First-principles data

[r2SCAN meta-GGA] LuGaO3 [P63/mmc], on the lattice of LuAlO3: mean nearest-neighbour distance = 1.952 Å, mean Ga-site bond distance (CN = 5) = 1.919 Å